Calculated properties

When a Zn atom (bonded to 4 O; to 5 O without the defect; 3.64 Å from the defect) at interstitial H (charge -1; as a hydroxyl; nearest metals Ga at 2.6 Å, Ga at 2.6 Å, Zn at 3.1 Å, Zn at 3.1 Å and Zn at 3.2 Å) in amorphous InGaZnO4 (cooled at 3 K/ps) is calculated with HSE06 on r²SCAN geometries (remark: such values missed their lab check; a learned potential made the glass; metals trap two of the electrons, and in HSE06 such forms are almost never as stable as charge +1; includes a lasting rearrangement of the glass), the QCC C_Q for Zn-67 is 33.2 MHz.